Simulation summary

HSE12 run on EuRhSi3 (I4mm), neutral missing europium atom, cell size N_atoms = 25 finished: DOS near E_F (about ±0.4 eV) = 0.345 states/eV per atom, spin polarization P close to the Fermi level = 2.73 %, total magnetic moment per cell = 27.64 Bohr magnetons, largest on-site spin moment = 6.880 Bohr magnetons
PET-OMat-S (machine-learned potential) run on Y2Cr3FeCo2C2 (Fmmm) (remark: not the ground state) finished: average volume per atom = 12.8 Å3/atom